Computed values

* AgCa4Zn3 in No. 25: r²SCAN average formation energy E_f for a vacancy set 1.10 eV
* RuSiSm2 in No. 38: r²SCAN average formation energy E_f for a vacancy set 2.13 eV
* FeMnNb2RuSi in No. 11: r²SCAN average formation energy E_f for a vacancy set 2.51 eV
* CaGa in No. 63: r²SCAN average formation energy E_f for a vacancy set 1.40 eV
* BaLa3Sb3 in R3c: r²SCAN average formation energy E_f for a vacancy set 1.25 eV
* SrY3Si4 in Pmmn: r²SCAN+rVV10 average formation energy E_f for a vacancy set 1.72 eV
* V4Mn3Fe in Im-3m: r²SCAN average formation energy E_f for a vacancy set 2.70 eV
* Mn3Pd in Pmmm: r²SCAN average formation energy E_f for a vacancy set 1.60 eV
* Co2Si2Sm in No. 139: r²SCAN average formation energy E_f for a vacancy set 2.36 eV
* NiScSi2Ti in No. 12: r²SCAN average formation energy E_f for a vacancy set 2.00 eV
* Dy5Sc3Ir2In2 in F-43m: GGA-PBEsol average formation energy E_f for a vacancy set 1.95 eV
* ordered FeGa0.25Al0.75 in No. 47: r²SCAN average formation energy E_f for a vacancy set 1.29 eV
* Bi3Sr5 in No. 193: r²SCAN+rVV10 average formation energy E_f for a vacancy set 1.20 eV
* Hf2MoSi2 in P4/mbm: r²SCAN average formation energy E_f for a vacancy set 2.83 eV
* FeAl (iron monoaluminide) in No. 74: r²SCAN average formation energy E_f for a vacancy set 1.33 eV
* NbPd2Rh in No. 139: r²SCAN average formation energy E_f for a vacancy set 1.95 eV
* AgLiZn14 in No. 38: r²SCAN average formation energy E_f for a vacancy set 0.10 eV
* Ni12TiV3 in No. 123: r²SCAN average formation energy E_f for a vacancy set 1.75 eV
* low-temperature Ir2LaSi2: r²SCAN average formation energy E_f for a vacancy set 1.95 eV
* Ta2IrAl3 in P4/mmm: r²SCAN average formation energy E_f for a vacancy set 1.79 eV
* Si2Ti3 in No. 127: r²SCAN average formation energy E_f for a vacancy set 2.65 eV
* Al2CoNi in No. 225: r²SCAN average formation energy E_f for a vacancy set 1.66 eV
* ordered ZrGe0.125Si0.875 in No. 8: r²SCAN average formation energy E_f for a vacancy set 2.31 eV
* LaOsRuSi2 in No. 119: GGA-PBEsol average formation energy E_f for a vacancy set 3.03 eV
* Al3Be2Cu5Y2 in No. 10: r²SCAN average formation energy E_f for a vacancy set 1.72 eV
* ScGe2 (scandium digermanide) in No. 70: r²SCAN average formation energy E_f for a vacancy set 1.07 eV
* HoNiSi2 in No. 71: r²SCAN average formation energy E_f for a vacancy set 1.41 eV
* B20 cobalt monosilicide in No. 198: r²SCAN average formation energy E_f for a vacancy set 1.28 eV
* ordered ZrCuGe0.5Si0.5 in No. 63: r²SCAN average formation energy E_f for a vacancy set 2.40 eV
* GeTh in No. 194: r²SCAN average formation energy E_f for a vacancy set 2.26 eV
* AuIn2 in No. 225: GGA-PBEsol average formation energy E_f for a vacancy set 0.84 eV
* Ag3Pt in No. 139: r²SCAN average formation energy E_f for a vacancy set 1.03 eV